First-principles data

Q: What does r2SCAN give for double perovskite NbAlCa2O6?
A: The bulk modulus is 189 GPa.

Q: What does r2SCAN+rVV10 give for (NH4)2C2O4·H2O (No. 32)?
A: The hole self-trapping energy is 1.50 eV and the depth of the self-trapped hole's level is 3.66 eV.

Q: What does r2SCAN give for interstitial H in Ni6Si2B (P-62m)?
A: The binding energy of one added H atom is -0.53 eV, the volume that one added H atom takes up is 3.2 Å³ and the change of the cell's net moment with one H atom added is 0.00 μB.

Task: estimate the HSE06 result for cadmium hydroxyfluoride (Cd(OH)F) (No. 164).
Answer: theoretical least direct gap 3.94 eV

Task: estimate the r2SCAN result for Ir3RuO8(010) surface (No. 71).
Answer: surface energy 1.69 J/m²

Q: What does r2SCAN give for Al7KSi2F30 (No. 15)?
A: The energy of formation is -3.71 eV per atom.

Task: estimate the r2SCAN+U result for V2Ca4O9 (No. 2).
Answer: volume 14.9 Å³ per atom

Q: What does r2SCAN+D4 give for NbTeI (No. 12)?
A: The theoretical band gap is 0.00 eV.